First-principles data

With PET-OMAD-S+D3(BJ) (machine-learned potential), we obtain for In4Al2B2Sb3As5 [Pm] a shear modulus (Hill average) of 28.84 GPa, a Young's modulus (Hill average) of 75.51 GPa, an energy relative to the Amm2 order of 12.21 meV/atom, a Poisson's ratio (Hill average) of 0.309, a Vickers hardness (empirical estimate) of 4.354 GPa and a longitudinal speed of sound in a polycrystal of 4.351 km/s.